DFT results

Q: What does PET-OMat-S (machine-learned potential) give for Si at the As position (next to 3 Al and 1 Ga) in trigonal AlGa₂As₂Sb in P3m1 (1 out of 8)?
A: The ΔE_sub is 1.28 eV.

Q: What does DFT (r2SCAN) give for Mg at the In position (next to 4 Sb) in monoclinic Ga₄In₂PSb₅ in Pm (1 out of 4) (remark: doubtful: it includes the strain energy of another functional's geometry)?
A: The ΔE_sub is 0.07 eV.